Computed values

NiNb<sub>7</sub>S<sub>16</sub> [P2/m] was studied in r2SCAN+rVV10 (remark: the magnetic order is undecided), where its magnetization M equals 0.0 μB per atom.